Relaxed structures from a DFT study of these cases:
- tris(methylcyclopentadienyl)yttrium adsorbed on a full inhibitor layer of aniline (bound by aniline + OH* → C6H6N* + H2O; 4.2 per nm²) on amorphous HfO2 with 6.7 OH per nm²
- the reaction O-H* + Y(MeCp)3 → O-Y(MeCp)2* + MeCpH (Y(MeCp)3 = tris(methylcyclopentadienyl)yttrium) at a full inhibitor layer of aniline (bound by aniline + OH* → C6H6N* + H2O; 4.2 per nm²) on amorphous HfO2 with 6.7 OH per nm²
- the reaction [C6H5N]H* + Y(MeCp)3 → [C6H5N]Y(MeCp)2* + MeCpH (Y(MeCp)3 = tris(methylcyclopentadienyl)yttrium) at a full inhibitor layer of aniline (bound by aniline + OH* → C6H6N* + H2O; 4.2 per nm²) on amorphous HfO2 with 6.7 OH per nm²
- tris(methylcyclopentadienyl)yttrium adsorbed on a full inhibitor layer of aniline (bound by aniline + OH* → C6H6N* + H2O; 4.2 per nm²), less one molecule per cell, on amorphous HfO2 with 6.7 OH per nm²
- the reaction [C6H5N]H* + Y(MeCp)3 → [C6H5N]Y(MeCp)2* + MeCpH (Y(MeCp)3 = tris(methylcyclopentadienyl)yttrium) at a full inhibitor layer of aniline (bound by aniline + OH* → C6H6N* + H2O; 4.2 per nm²), less one molecule per cell, on amorphous HfO2 with 6.7 OH per nm²
- the reaction O-H* + Y(MeCp)3 → O-Y(MeCp)2* + MeCpH (Y(MeCp)3 = tris(methylcyclopentadienyl)yttrium) at a full inhibitor layer of aniline (bound by aniline + OH* → C6H6N* + H2O; 4.2 per nm²), less one molecule per cell, on amorphous HfO2 with 6.7 OH per nm²

They can include metastable forms and reference structures, such as a clean host or a free molecule. Learned potentials proposed many of the starting structures, and made any amorphous part.

A slab (C48H60Hf28N5O58Y), relaxed in r2SCAN+rVV10 with the first 49 atoms held:
200
Lattice="11.0452 0 0 -0.3012 10.8186 0 0 0 35" pbc="T T F"
H 3.936 6.808 6
O 4.147 7.473 6.655
H 0.503 1.544 7.021
H 2.618 3.776 7.005
O 1.034 0.885 7.479
O 1.971 3.436 7.627
H 6.892 8.544 7.691
O 1.544 9.102 7.87
O 9.528 8.735 8.066
Hf 3.057 7.979 8.209
H 4.377 10.627 8.22
O 2.018 6.307 8.3
O 4.565 9.685 8.312
O 6.901 8.257 8.61
Hf -0.088 9.996 8.559
O 10.165 4.413 8.75
Hf 2.333 1.742 8.914
O 4.261 1.958 8.916
Hf 1.026 4.792 8.981
H 6.879 6.044 8.958
O 9.872 0.572 9.287
O 6.962 5.309 9.578
O 7.571 2.533 9.751
Hf 8.725 8.243 9.782
O 1.72 0.124 9.932
Hf 5.617 9.168 10.042
O 1.548 3.061 10.13
Hf 8.717 4.309 10.109
O 3.958 7.954 10.117
Hf 5.618 2.347 10.356
O 9.403 6.454 10.389
O 10.53 9.066 10.431
O 5.564 0.263 10.567
Hf 8.797 1.012 10.78
O 7.66 9.826 10.836
O 0.983 5.385 10.872
O 5.046 4.194 10.951
O 6.887 7.56 10.973
O 9.74 2.813 11.216
Hf 6.206 5.764 11.69
O 1.466 8.172 11.661
Hf 0.733 10.249 11.7
Hf -0.152 6.857 11.828
Hf 0.517 3.438 11.92
O 7.726 4.499 11.956
O 4.279 2.079 12.061
O 6.846 1.814 12.203
Hf 3.387 7.977 12.179
O 5.192 9.052 12.168
O 9.963 0.186 12.263
O 1.001 1.493 12.345
O 4.176 6.126 12.35
Hf 5.15 0.293 12.648
O 10.275 5.035 12.58
O 2.792 10.183 12.555
Hf 4.045 3.955 12.815
O 9.4 8.109 12.788
Hf 7.379 8.699 12.754
O 2.074 4.037 13.16
O 6.745 6.892 13.472
O 6.695 10.463 13.507
Hf 7.472 3.154 13.57
O 5.803 4.342 13.613
O 0.435 9.918 13.725
O 0.372 6.868 13.906
Hf 10.777 1.073 13.983
O -0.051 3.152 14.192
O 8.85 1.756 14.294
O 2.998 8.1 14.266
O 4.455 0.03 14.569
Hf 10.231 5.142 14.56
Hf 10.143 8.618 14.749
O 3.871 2.825 14.821
O 8.283 4.695 14.827
Hf 2.224 10.073 14.78
O 7.936 8.757 14.866
O 6.491 1.908 14.953
H 5.674 4.985 15.004
O 1.585 1.236 15.065
Hf 1.876 3.346 15.106
Hf 7.901 0.158 15.167
O 3.226 5.255 15.219
Hf 7.473 6.657 15.364
Hf 1.883 6.801 15.377
O 9.618 10.545 15.378
O 9.482 6.822 15.585
O 0.75 5.022 15.792
O 0.94 8.632 15.843
Hf 4.852 1.485 15.917
O 5.802 5.409 15.924
O 6.527 0.15 16.715
H 7.506 3.489 16.675
N 3.079 10.696 16.87
Hf 4.153 4.854 17.025
H 0.771 0.451 17.108
H 3.825 10.054 17.15
O 2.537 3.478 17.164
N 6.916 7.468 17.23
N 2.749 6.683 17.429
H 5.944 7.317 17.478
H 3.492 7.383 17.496
H 9.515 8.003 17.548
H 6.331 10.438 17.526
N 5.109 2.862 17.703
C 7.529 3.284 17.736
H 2.186 2.903 17.859
H 9.622 3.702 17.902
C 2.709 0.33 18.031
C 1.352 0.672 17.992
H 0.537 5.339 18.095
C 7.468 8.37 18.11
C 8.852 8.612 18.151
H 4.413 2.556 18.387
C 6.349 2.937 18.401
C 8.72 3.413 18.437
H 6.111 5.822 18.593
C 1.92 6.915 18.559
N 5.121 5.638 18.729
C 0.789 6.126 18.795
H 10.736 1.543 19.011
C 6.659 9.081 19.024
C 9.388 9.543 19.023
H 10.462 9.677 19.04
C 0.742 1.288 19.08
H 5.597 8.846 19.071
C 3.401 0.542 19.238
H 4.45 0.258 19.304
H 3.094 8.562 19.272
C 2.224 7.939 19.456
C 6.402 2.703 19.778
C 8.765 3.19 19.81
H 2.857 4.69 19.789
C 0.007 6.355 19.92
C 7.209 10.024 19.887
C 8.575 10.277 19.882
C 4.855 5.471 20.074
H 10.169 5.746 20.082
C 1.45 1.537 20.25
C 2.78 1.135 20.331
H 5.487 2.475 20.317
H 9.694 3.302 20.358
H 9.303 0.2 20.545
C 7.598 2.831 20.471
C 3.63 4.937 20.513
C 1.443 8.161 20.58
H 6.557 10.566 20.563
H 6.779 6.173 20.735
C 0.33 7.363 20.822
H 4.463 9.166 21.021
H 0.972 2.015 21.097
C 5.819 5.777 21.053
H 3.337 1.287 21.248
H 1.705 8.965 21.26
H 7.609 2.674 21.544
H 10.754 7.54 21.692
C 3.374 4.743 21.862
C 4.663 8.971 22.078
H 2.414 4.34 22.164
H 5.738 8.782 22.159
H 5.764 1.009 22.262
H 4.148 8.045 22.333
C 5.562 5.564 22.397
H 8.133 0.423 22.566
C 4.335 5.056 22.819
C 4.971 0.633 22.896
C 4.194 10.11 22.924
H 9.491 1.41 23.08
H 6.326 5.805 23.129
C 8.79 0.637 23.413
H 9.074 10.555 23.612
C 4.191 1.403 23.787
C 3.13 10.068 23.846
H 6.735 2.721 23.878
H 4.131 4.915 23.874
H 4.301 2.461 23.972
H 7.483 7.868 24.04
H 2.571 9.18 24.101
C 3.255 0.539 24.399
C 8.032 1.075 24.629
H 4.68 7.54 24.587
C 7.083 2.12 24.706
H 2.502 0.824 25.121
C 7.574 7.719 25.121
H 7.718 6.646 25.283
Y 5.416 10.65 25.277
C 5.017 8.046 25.481
H 8.485 8.22 25.452
C 8.191 0.557 25.939
C 6.375 8.221 25.863
C 6.636 2.224 26.04
H 8.577 10.588 26.212
H 5.916 2.94 26.413
H 3.118 8.644 26.478
C 4.197 8.622 26.475
C 7.329 1.258 26.81
C 6.376 8.892 27.106
C 5.041 9.164 27.474
H 7.256 9.176 27.663
H 7.23 1.1 27.873
H 4.719 9.659 28.38

A slab (C48H60Hf28N5O58Y), relaxed in r2SCAN+rVV10 with the first 49 atoms held:
200
Lattice="11.0452 0 0 -0.3012 10.8186 0 0 0 35" pbc="T T F"
H 3.936 6.808 6
O 4.147 7.473 6.655
H 0.503 1.544 7.021
H 2.618 3.776 7.005
O 1.034 0.885 7.479
O 1.971 3.436 7.627
H 6.892 8.544 7.691
O 1.544 9.102 7.87
O 9.528 8.735 8.066
Hf 3.057 7.979 8.209
H 4.377 10.627 8.22
O 2.018 6.307 8.3
O 4.565 9.685 8.312
O 6.901 8.257 8.61
Hf -0.088 9.996 8.559
O 10.165 4.413 8.75
Hf 2.333 1.742 8.914
O 4.261 1.958 8.916
Hf 1.026 4.792 8.981
H 6.879 6.044 8.958
O 9.872 0.572 9.287
O 6.962 5.309 9.578
O 7.571 2.533 9.751
Hf 8.725 8.243 9.782
O 1.72 0.124 9.932
Hf 5.617 9.168 10.042
O 1.548 3.061 10.13
Hf 8.717 4.309 10.109
O 3.958 7.954 10.117
Hf 5.618 2.347 10.356
O 9.403 6.454 10.389
O 10.53 9.066 10.431
O 5.564 0.263 10.567
Hf 8.797 1.012 10.78
O 7.66 9.826 10.836
O 0.983 5.385 10.872
O 5.046 4.194 10.951
O 6.887 7.56 10.973
O 9.74 2.813 11.216
Hf 6.206 5.764 11.69
O 1.466 8.172 11.661
Hf 0.733 10.249 11.7
Hf -0.152 6.857 11.828
Hf 0.517 3.438 11.92
O 7.726 4.499 11.956
O 4.279 2.079 12.061
O 6.846 1.814 12.203
Hf 3.387 7.977 12.179
O 5.192 9.052 12.168
O 9.964 0.186 12.262
O 1.002 1.493 12.347
O 4.176 6.126 12.35
Hf 5.147 0.292 12.647
O 10.275 5.036 12.58
O 2.792 10.184 12.555
Hf 4.046 3.955 12.814
O 9.398 8.111 12.791
Hf 7.376 8.696 12.756
O 2.074 4.041 13.158
O 6.744 6.889 13.472
O 6.694 10.462 13.508
Hf 7.474 3.153 13.567
O 5.805 4.342 13.611
O 0.435 9.918 13.726
O 0.372 6.871 13.908
Hf 10.775 1.072 13.982
O -0.052 3.152 14.187
O 8.849 1.755 14.296
O 2.994 8.102 14.268
O 4.449 0.034 14.571
Hf 10.233 5.143 14.559
Hf 10.14 8.617 14.75
O 3.87 2.829 14.813
O 8.285 4.692 14.829
Hf 2.219 10.076 14.786
O 6.49 1.913 14.947
O 7.928 8.75 14.873
H 5.68 4.962 15.013
O 1.579 1.236 15.073
Hf 1.874 3.346 15.1
Hf 7.9 0.156 15.166
O 3.225 5.262 15.222
Hf 7.475 6.644 15.365
Hf 1.883 6.806 15.381
O 9.616 10.543 15.374
O 9.482 6.819 15.585
O 0.752 5.02 15.785
O 0.94 8.638 15.845
Hf 4.854 1.49 15.913
O 5.806 5.385 15.934
O 6.517 0.161 16.703
H 7.523 3.422 16.689
N 3.088 10.706 16.881
Hf 4.146 4.853 17.023
H 3.838 10.058 17.136
H 0.827 0.612 17.182
O 2.533 3.476 17.156
N 6.923 7.415 17.246
N 2.74 6.683 17.441
H 5.966 7.215 17.518
H 3.487 7.378 17.523
H 9.494 8.081 17.526
H 6.305 10.441 17.511
N 5.107 2.86 17.709
H 2.208 2.858 17.828
C 7.526 3.275 17.76
H 9.615 3.707 17.943
H 0.479 5.39 18.034
C 2.765 0.334 18.068
C 1.427 0.752 18.071
C 7.436 8.375 18.082
C 8.805 8.692 18.097
H 4.409 2.552 18.39
C 6.335 2.961 18.421
C 8.704 3.446 18.476
C 1.869 6.947 18.535
H 6.076 5.767 18.72
C 0.71 6.189 18.728
N 5.071 5.62 18.766
C 9.297 9.705 18.902
H 10.363 9.891 18.901
H 5.546 8.815 19.028
C 6.598 9.093 18.964
C 0.867 1.336 19.205
H 10.876 1.653 19.168
H 4.522 0.121 19.304
C 3.488 0.458 19.268
H 3.051 8.574 19.293
C 2.151 7.981 19.429
H 2.79 4.562 19.628
C 7.1 10.127 19.745
C 8.45 10.455 19.711
C 6.363 2.801 19.811
C -0.131 6.465 19.8
C 8.724 3.305 19.86
H 10.008 5.881 19.923
C 4.645 5.578 20.078
H 9.135 0.443 20.322
H 5.442 2.583 20.343
C 2.915 1.012 20.405
C 1.604 1.479 20.375
H 9.642 3.455 20.417
C 3.413 4.987 20.411
H 6.421 10.687 20.372
C 7.544 2.977 20.519
C 1.306 8.253 20.495
C 0.158 7.493 20.69
H 6.395 6.524 20.908
C 5.426 6.087 21.134
H 1.548 9.071 21.164
H 3.499 1.075 21.317
H 1.16 1.923 21.257
H 10.532 7.716 21.512
H 5.048 9.058 21.494
H 7.532 2.88 21.6
C 2.953 4.962 21.716
H 1.985 4.523 21.928
H 7.698 8.65 21.994
H 6.386 0.662 22.124
C 4.704 9.732 22.267
C 4.969 6.035 22.442
C 5.548 0.175 22.595
C 3.725 5.488 22.748
H 8.387 0.295 22.972
C 7.902 8.898 23.026
H 2.996 8.607 23.146
C 3.616 9.492 23.142
H 5.601 6.42 23.239
C 8.101 10.195 23.54
H 4.585 2.853 23.632
C 4.818 0.718 23.679
H 3.365 5.461 23.769
H 7.993 6.905 24.029
C 3.496 10.61 23.997
C 8.052 7.983 24.099
C 5.017 2.078 24.274
H 6.077 2.323 24.391
Y 5.806 9.318 24.63
H 2.755 10.744 24.77
C 8.373 10.097 24.929
H 4.542 2.163 25.253
C 8.368 8.725 25.258
H 9.792 1.029 25.483
H 4.232 6.529 25.565
C 8.971 0.414 25.861
H 8.117 1.087 25.999
H 2.792 8.745 25.995
C 4.573 7.419 26.075
H 8.552 8.323 26.243
C 3.808 8.582 26.318
H 6.645 6.879 26.673
C 5.84 7.598 26.672
H 9.257 0.045 26.846
H 3.604 0.399 27.037
C 4.605 9.504 27.027
C 5.87 8.888 27.242
H 5.269 0.765 27.495
C 4.477 0.015 27.565
H 6.696 9.329 27.782
H 3.907 10.756 28.623

A slab (C48H60Hf28N5O58Y), relaxed in r2SCAN+rVV10 with the first 49 atoms held:
200
Lattice="11.0452 0 0 -0.3012 10.8186 0 0 0 35" pbc="T T F"
H 3.936 6.808 6
O 4.147 7.473 6.655
H 0.503 1.544 7.021
H 2.618 3.776 7.005
O 1.034 0.885 7.479
O 1.971 3.436 7.627
H 6.892 8.544 7.691
O 1.544 9.102 7.87
O 9.528 8.735 8.066
Hf 3.057 7.979 8.209
H 4.377 10.627 8.22
O 2.018 6.307 8.3
O 4.565 9.685 8.311
O 6.901 8.257 8.61
Hf -0.088 9.996 8.559
O 10.165 4.413 8.75
Hf 2.333 1.742 8.914
O 4.261 1.958 8.916
Hf 1.026 4.792 8.981
H 6.879 6.044 8.958
O 9.872 0.572 9.287
O 6.962 5.309 9.578
O 7.571 2.533 9.751
Hf 8.725 8.243 9.782
O 1.72 0.124 9.932
Hf 5.617 9.168 10.042
O 1.548 3.061 10.13
Hf 8.717 4.309 10.109
O 3.958 7.954 10.117
Hf 5.618 2.347 10.356
O 9.403 6.454 10.389
O 10.53 9.066 10.431
O 5.564 0.263 10.567
Hf 8.797 1.012 10.78
O 7.66 9.826 10.836
O 0.983 5.385 10.872
O 5.046 4.194 10.951
O 6.887 7.56 10.973
O 9.74 2.813 11.216
Hf 6.206 5.764 11.69
O 1.466 8.172 11.661
Hf 0.733 10.249 11.7
Hf -0.152 6.857 11.828
Hf 0.517 3.438 11.92
O 7.726 4.499 11.956
O 4.279 2.079 12.061
O 6.846 1.814 12.203
Hf 3.387 7.977 12.179
O 5.192 9.052 12.168
O 9.969 0.187 12.258
O 4.178 6.126 12.349
O 1.008 1.495 12.35
Hf 5.151 0.293 12.646
O 10.272 5.035 12.576
O 2.79 10.182 12.557
Hf 4.047 3.954 12.812
O 9.398 8.111 12.789
Hf 7.377 8.694 12.756
O 2.075 4.047 13.159
O 6.743 6.887 13.471
O 6.695 10.462 13.507
Hf 7.47 3.155 13.57
O 5.801 4.341 13.616
O 0.435 9.917 13.725
O 0.372 6.87 13.906
Hf 10.775 1.071 13.983
O -0.053 3.15 14.181
O 8.849 1.755 14.291
O 2.995 8.103 14.27
O 4.449 0.042 14.566
Hf 10.23 5.14 14.553
O 3.867 2.828 14.816
O 8.283 4.686 14.835
Hf 10.137 8.617 14.75
Hf 2.221 10.074 14.781
O 7.928 8.748 14.868
O 6.491 1.913 14.951
H 5.659 4.98 15.031
O 1.571 1.234 15.087
Hf 1.873 3.343 15.098
Hf 7.899 0.158 15.166
O 3.231 5.268 15.237
Hf 7.472 6.638 15.364
Hf 1.876 6.807 15.384
O 9.612 10.543 15.369
O 9.481 6.814 15.575
O 0.753 5.017 15.772
O 0.939 8.637 15.846
Hf 4.855 1.492 15.915
O 5.796 5.399 15.948
O 6.524 0.159 16.709
H 7.48 3.49 16.729
N 3.125 10.683 16.868
Hf 4.122 4.857 17.041
H 3.885 10.028 17.066
O 2.507 3.477 17.157
N 6.961 7.433 17.248
H 0.934 0.752 17.265
N 2.672 6.644 17.471
H 5.987 7.305 17.499
H 9.562 8.029 17.488
H 6.343 10.466 17.532
H 3.398 7.352 17.608
N 5.068 2.856 17.726
H 2.242 2.81 17.81
C 7.491 3.272 17.788
H 9.584 3.672 17.983
H 0.442 5.251 17.985
C 2.851 0.256 18.096
C 7.519 8.38 18.073
C 8.898 8.655 18.07
C 1.547 0.765 18.158
H 4.373 2.532 18.402
C 6.303 2.919 18.437
C 8.676 3.381 18.503
C 1.766 6.841 18.554
H 6.064 5.863 18.689
C 0.633 6.034 18.707
N 5.07 5.663 18.762
C 9.431 9.645 18.878
H 10.501 9.804 18.859
H 5.661 8.866 19.048
C 6.718 9.118 18.971
C 3.596 0.223 19.288
H 4.309 10.651 19.272
C 1.033 1.256 19.357
H 0.02 1.643 19.366
H 2.885 8.472 19.397
C 2 7.849 19.49
H 2.741 4.66 19.613
C 8.62 10.404 19.716
C 6.34 2.661 19.81
C 10.813 6.243 19.775
C 7.261 10.12 19.767
C 8.705 3.139 19.874
H 9.93 5.621 19.866
C 4.726 5.4 20.071
H 9.34 0.367 20.337
H 5.422 2.409 20.333
H 9.627 3.244 20.434
C 3.478 4.832 20.393
H 6.611 10.683 20.424
C 3.065 0.677 20.487
C 1.781 1.215 20.527
C 7.529 2.774 20.518
C 1.129 8.055 20.55
C 0.007 7.249 20.704
H 6.595 6.054 20.905
C 5.622 5.628 21.133
H 5.689 8.605 21.311
H 1.337 8.852 21.255
H 3.662 0.603 21.39
H 1.368 1.579 21.459
H 10.365 7.417 21.526
H 7.526 2.592 21.588
C 3.151 4.501 21.698
H 2.176 4.074 21.904
C 5.058 9.06 22.057
H 3.372 7.616 22.193
H 8.041 9.362 22.345
C 5.296 5.273 22.434
C 3.84 8.526 22.541
H 6.475 0.082 22.647
H 7.954 6.705 22.561
C 4.059 4.705 22.733
C 5.32 10.25 22.771
H 6.033 5.41 23.223
C 8.047 8.806 23.272
C 7.982 7.404 23.384
C 3.348 9.401 23.532
H 3.805 4.433 23.749
C 4.268 10.461 23.7
H 3.906 1.654 24.046
H 2.364 6.536 24.058
H 2.433 9.275 24.09
H 8.113 0.642 24.176
Y 5.642 8.222 24.474
C 4.405 0.84 24.583
C 8.099 9.36 24.572
C 8.023 7.071 24.761
H 5.368 1.23 24.922
C 8.269 10.806 24.921
H 9.631 0.252 24.974
C 2.261 6.694 25.135
H 8.013 6.074 25.175
H 1.499 7.459 25.287
H 3.802 0.615 25.465
C 8.098 8.278 25.489
H 1.874 5.764 25.559
H 4.76 5.206 25.694
C 3.546 7.078 25.802
H 8.132 0.225 25.893
C 4.673 6.235 26.018
C 3.823 8.299 26.447
H 3.156 9.148 26.49
H 8.157 8.372 26.564
C 5.602 6.92 26.827
C 5.098 8.214 27.066
H 6.545 6.53 27.175
H 5.567 8.981 27.667

A slab (C30H39Hf28N5O58), relaxed in r2SCAN+rVV10 with the first 49 atoms held:
160
Lattice="11.0452 0 0 -0.3012 10.8186 0 0 0 32.5" pbc="T T F"
H 3.936 6.808 6
O 4.147 7.473 6.655
H 0.503 1.544 7.021
H 2.618 3.776 7.005
O 1.034 0.885 7.479
O 1.971 3.436 7.627
H 6.892 8.544 7.691
O 1.544 9.102 7.869
O 9.528 8.735 8.066
Hf 3.057 7.979 8.209
H 4.377 10.627 8.22
O 2.018 6.307 8.3
O 4.565 9.685 8.312
O 6.901 8.257 8.61
Hf -0.088 9.996 8.559
O 10.165 4.413 8.75
Hf 2.333 1.742 8.914
O 4.261 1.958 8.916
Hf 1.026 4.792 8.981
H 6.879 6.044 8.958
O 9.872 0.572 9.287
O 6.962 5.309 9.578
O 7.571 2.533 9.751
Hf 8.725 8.243 9.782
O 1.72 0.124 9.932
Hf 5.617 9.168 10.042
O 1.548 3.061 10.13
Hf 8.717 4.309 10.109
O 3.958 7.954 10.117
Hf 5.618 2.347 10.356
O 9.403 6.454 10.389
O 10.53 9.066 10.431
O 5.564 0.263 10.567
Hf 8.797 1.012 10.78
O 7.66 9.826 10.836
O 0.983 5.385 10.872
O 5.046 4.194 10.951
O 6.887 7.56 10.973
O 9.74 2.813 11.216
Hf 6.206 5.764 11.69
O 1.466 8.172 11.661
Hf 0.733 10.249 11.7
Hf -0.152 6.857 11.828
Hf 0.517 3.438 11.92
O 7.726 4.499 11.956
O 4.279 2.079 12.061
O 6.846 1.814 12.203
Hf 3.387 7.977 12.179
O 5.192 9.052 12.168
O 9.962 0.186 12.263
O 1.002 1.493 12.349
O 4.178 6.126 12.35
Hf 5.152 0.294 12.647
O 10.276 5.036 12.581
O 2.79 10.182 12.555
Hf 4.046 3.956 12.814
O 9.398 8.108 12.786
Hf 7.378 8.7 12.754
O 2.074 4.037 13.156
O 6.746 6.893 13.473
O 6.694 10.463 13.511
Hf 7.475 3.154 13.57
O 5.805 4.34 13.61
O 0.434 9.919 13.724
O 0.366 6.872 13.91
Hf 10.774 1.071 13.985
O -0.056 3.152 14.187
O 8.848 1.752 14.299
O 2.995 8.101 14.266
O 4.45 0.035 14.566
Hf 10.228 5.146 14.56
Hf 10.142 8.615 14.746
O 3.871 2.828 14.817
O 8.283 4.697 14.826
Hf 2.221 10.07 14.778
O 7.938 8.758 14.864
O 6.491 1.907 14.953
H 5.683 4.973 15.004
O 1.575 1.235 15.082
Hf 1.871 3.341 15.099
Hf 7.9 0.154 15.174
O 3.228 5.261 15.215
Hf 7.467 6.663 15.367
Hf 1.882 6.802 15.381
O 9.618 10.542 15.381
O 9.478 6.826 15.598
O 0.753 5.018 15.781
O 0.941 8.635 15.842
Hf 4.852 1.487 15.915
O 5.808 5.395 15.925
O 6.522 0.153 16.719
H 7.515 3.441 16.657
N 3.1 10.679 16.864
Hf 4.147 4.845 17.015
H 3.863 10.039 17.098
H 0.823 0.515 17.22
O 2.531 3.458 17.154
N 6.848 7.504 17.198
N 2.721 6.662 17.443
H 5.889 7.28 17.439
H 3.468 7.354 17.544
H 9.403 8.225 17.533
H 6.298 10.421 17.519
N 5.111 2.861 17.702
C 7.536 3.264 17.722
H 2.206 2.852 17.834
H 9.635 3.656 17.877
H 0.457 5.359 18.002
C 2.787 0.283 18.063
C 1.439 0.664 18.097
C 7.336 8.4 18.119
C 8.698 8.745 18.172
H 4.42 2.558 18.392
C 6.354 2.946 18.397
C 8.73 3.393 18.42
C 1.852 6.896 18.545
H 6.099 5.854 18.625
N 5.107 5.652 18.707
C 0.693 6.133 18.721
H 5.439 8.686 19.105
C 6.48 8.999 19.072
C 9.169 9.653 19.105
H 10.231 9.859 19.134
H 4.583 0.122 19.244
C 3.538 0.422 19.244
C 0.89 1.221 19.249
H 10.889 1.507 19.242
H 3.041 8.496 19.346
C 2.143 7.899 19.472
H 2.841 4.576 19.615
C 6.405 2.749 19.78
C 8.773 3.206 19.798
C -0.142 6.375 19.804
H 9.998 5.789 19.913
C 4.746 5.518 20.033
C 6.965 9.913 20.001
C 8.31 10.262 20.016
H 5.489 2.541 20.323
H 9.704 3.325 20.341
C 2.977 0.96 20.395
C 1.651 1.383 20.401
C 3.53 4.907 20.388
C 7.601 2.882 20.47
C 1.311 8.128 20.557
H 8.987 0.159 20.736
C 0.162 7.365 20.732
H 6.283 10.35 20.722
H 6.533 6.42 20.82
C 5.588 5.948 21.073
H 3.584 1.063 21.287
H 1.217 1.815 21.294
H 1.565 8.909 21.264
H 7.609 2.749 21.546
H 10.546 7.552 21.569
C 3.169 4.747 21.717
H 2.215 4.289 21.953
C 5.226 5.771 22.399
C 4.014 5.173 22.736
H 5.898 6.108 23.181
H 3.731 5.05 23.773

A slab (C42H55Hf28N4O59Y), relaxed in r2SCAN+rVV10 with the first 49 atoms held:
189
Lattice="11.0452 0 0 -0.3012 10.8186 0 0 0 35" pbc="T T F"
H 3.936 6.808 6
O 4.147 7.473 6.655
H 0.503 1.544 7.021
H 2.618 3.776 7.005
O 1.034 0.885 7.479
O 1.971 3.436 7.627
H 6.892 8.544 7.691
O 1.544 9.102 7.869
O 9.528 8.735 8.066
Hf 3.057 7.979 8.209
H 4.377 10.627 8.22
O 2.018 6.307 8.3
O 4.565 9.685 8.311
O 6.901 8.257 8.61
Hf -0.088 9.996 8.559
O 10.165 4.413 8.75
Hf 2.333 1.742 8.914
O 4.261 1.958 8.916
Hf 1.026 4.792 8.981
H 6.879 6.044 8.958
O 9.872 0.572 9.287
O 6.962 5.309 9.578
O 7.571 2.533 9.751
Hf 8.725 8.243 9.782
O 1.72 0.124 9.932
Hf 5.617 9.168 10.042
O 1.548 3.061 10.13
Hf 8.717 4.309 10.109
O 3.958 7.954 10.117
Hf 5.618 2.347 10.356
O 9.403 6.454 10.389
O 10.53 9.066 10.431
O 5.564 0.263 10.567
Hf 8.797 1.012 10.78
O 7.66 9.826 10.836
O 0.983 5.385 10.872
O 5.046 4.194 10.951
O 6.887 7.56 10.973
O 9.74 2.813 11.216
Hf 6.206 5.764 11.69
O 1.466 8.172 11.661
Hf 0.733 10.249 11.7
Hf -0.152 6.857 11.828
Hf 0.517 3.438 11.92
O 7.726 4.499 11.956
O 4.279 2.079 12.061
O 6.846 1.814 12.203
Hf 3.387 7.977 12.179
O 5.192 9.052 12.168
O 9.966 0.187 12.264
O 1.001 1.494 12.353
O 4.177 6.126 12.354
Hf 5.156 0.296 12.646
O 10.284 5.037 12.591
O 2.789 10.192 12.553
Hf 4.042 3.953 12.817
O 9.399 8.109 12.803
Hf 7.374 8.689 12.76
O 2.069 4.026 13.149
O 6.748 6.887 13.477
O 6.701 10.458 13.508
Hf 7.481 3.156 13.565
O 5.808 4.337 13.61
O 0.438 9.91 13.731
O 0.388 6.87 13.907
Hf 10.779 1.071 13.988
O -0.049 3.155 14.211
O 2.985 8.11 14.243
O 8.853 1.758 14.298
O 4.458 0.033 14.563
Hf 10.244 5.149 14.576
O 3.87 2.815 14.795
O 8.292 4.708 14.816
Hf 10.141 8.617 14.754
Hf 2.229 10.087 14.776
O 6.488 1.904 14.94
O 7.922 8.746 14.892
H 5.715 4.957 14.976
O 1.581 1.226 15.079
Hf 1.873 3.357 15.105
Hf 7.897 0.162 15.169
O 3.185 5.211 15.181
Hf 7.482 6.659 15.388
Hf 1.897 6.825 15.372
O 9.614 10.54 15.376
O 9.496 6.827 15.597
O 0.754 5.04 15.827
Hf 4.849 1.497 15.911
O 5.826 5.393 15.901
O 0.948 8.62 15.871
H 7.559 3.48 16.571
O 6.527 0.165 16.714
N 3.118 10.677 16.86
Hf 4.157 4.898 16.964
O 2.604 3.438 17.128
O 3.063 6.748 17.138
H 3.872 10.017 17.067
H 0.892 0.655 17.249
N 6.949 7.362 17.313
H 9.502 8.09 17.534
H 6.318 10.432 17.513
C 7.599 3.32 17.637
N 5.184 2.913 17.652
H 6.037 7.072 17.653
H 9.689 3.772 17.768
H 2.186 3.03 17.897
H 3.051 7.291 17.934
C 2.837 0.271 18.077
C 1.514 0.734 18.132
C 7.451 8.351 18.128
C 8.818 8.686 18.126
C 6.429 2.995 18.328
C 8.795 3.488 18.319
H 4.494 2.635 18.352
C 9.312 9.688 18.945
H 10.375 9.901 18.918
N 4.63 5.422 18.954
C 6.617 9.078 19.007
H 5.566 8.809 19.066
H 5.49 4.922 19.181
H 4.316 10.77 19.249
C 3.596 0.323 19.259
C 1.006 1.296 19.299
H -0.02 1.652 19.306
H 2.322 6.654 19.526
C 6.496 2.823 19.717
C 8.856 3.331 19.699
H 0.179 6.963 19.747
C 7.127 10.073 19.834
C 8.477 10.402 19.8
C 4.418 6.366 19.939
C 3.175 7.011 20.091
H 9.78 3.507 20.232
H 5.591 2.578 20.265
H 9.17 0.366 20.437
C 3.074 0.866 20.426
C 7.701 2.991 20.391
C 1.78 1.377 20.453
H 6.457 10.6 20.506
C 10.833 6.393 20.58
H 6.409 6.234 20.747
C 5.446 6.73 20.831
H 1.306 4.778 20.898
H 8.948 7.474 20.994
C 3.012 8.048 21.003
H 2.058 8.57 21.046
C 0.369 5.243 21.175
C 9.614 6.655 21.229
H 3.69 0.893 21.319
H 1.371 1.804 21.361
H -0.268 9.726 21.407
H 7.734 2.865 21.468
C 5.266 7.745 21.755
C 4.06 8.438 21.831
C 10.54 4.812 22.198
C 9.433 5.697 22.255
H 6.088 8.018 22.408
H 3.932 9.244 22.541
C -0.2 9.498 22.461
H 7.403 5.104 22.652
H 10.673 3.948 22.831
H 8.816 8.725 22.936
H 3.696 5.868 22.967
H 1.868 10.142 22.989
Y 0.602 7.036 23.1
C 8.252 5.564 23.166
C 9.814 8.971 23.266
C 0.926 9.71 23.296
H 1.927 3.916 23.422
H 7.909 6.532 23.54
C 2.935 5.867 23.735
C 2.008 4.838 23.98
H 8.485 4.938 24.029
C 10.295 8.837 24.592
C 0.579 9.319 24.603
C 2.702 6.895 24.681
H 3.257 7.818 24.766
H 10.794 3.603 25.046
C 1.173 5.22 25.055
C 1.616 6.496 25.491
H 1.224 9.36 25.468
C 0.126 4.379 25.714
H 8.454 8.564 25.661
C 9.514 8.331 25.769
H 9.591 7.247 25.9
H 10.319 4.971 26.057
H 1.2 7.045 26.322
H 0.534 3.872 26.594
H 9.866 8.788 26.695
